We ran r²SCAN on orthorhombic Sc2ZrNi4Ge2Si2 (No. 71) and found that its absorption cross section per particle volume (C_abs/V) for a small sphere immersed in water, 400 to 700 nm is 15 μm²/μm³ and its absorption cross section per particle volume (C_abs/V) for a small sphere immersed in water, 700 to 1350 nm is 5.1 μm²/μm³. When tetragonal UCo2Si2 (No. 139) is calculated with r²SCAN, the absorption cross section per particle volume (C_abs/V) for a small sphere immersed in water, 400 to 700 nm is 17 μm²/μm³ and the absorption cross section per particle volume (C_abs/V) for a small sphere immersed in water, 700 to 1350 nm is 5.6 μm²/μm³. We ran r²SCAN on hexagonal Mo4GaSnC2 (No. 187) and found that its absorption cross section per particle volume (C_abs/V) for a small sphere immersed in water, 400 to 700 nm is 14 μm²/μm³ and its absorption cross section per particle volume (C_abs/V) for a small sphere immersed in water, 700 to 1350 nm is 4.5 μm²/μm³. When hexagonal SrAu2Sn (No. 194) is calculated with r²SCAN, the absorption cross section per particle volume (C_abs/V) for a small sphere immersed in water, 400 to 700 nm is 25 μm²/μm³ and the absorption cross section per particle volume (C_abs/V) for a small sphere immersed in water, 700 to 1350 nm is 3.6 μm²/μm³. We ran r²SCAN on Pt4AgZn8 (Pmm2) and found that its absorption cross section per particle volume (C_abs/V) for a small sphere immersed in water, 400 to 700 nm is 18 μm²/μm³ and its absorption cross section per particle volume (C_abs/V) for a small sphere immersed in water, 700 to 1350 nm is 4.7 μm²/μm³. When orthorhombic Ag4Ga (No. 43) is calculated with r²SCAN, the absorption cross section per particle volume (C_abs/V) for a small sphere immersed in water, 400 to 700 nm is 17 μm²/μm³ and the absorption cross section per particle volume (C_abs/V) for a small sphere immersed in water, 700 to 1350 nm is 2.5 μm²/μm³. When orthorhombic Zr2AlSe (No. 63) is calculated with r²SCAN, the absorption cross section per particle volume (C_abs/V) for a small sphere immersed in water, 400 to 700 nm is 17 μm²/μm³ and the absorption cross section per particle volume (C_abs/V) for a small sphere immersed in water, 700 to 1350 nm is 6.3 μm²/μm³. We ran r²SCAN on FePd2 (Immm) and found that its absorption cross section per particle volume (C_abs/V) for a small sphere immersed in water, 400 to 700 nm is 12 μm²/μm³ and its absorption cross section per particle volume (C_abs/V) for a small sphere immersed in water, 700 to 1350 nm is 4.5 μm²/μm³.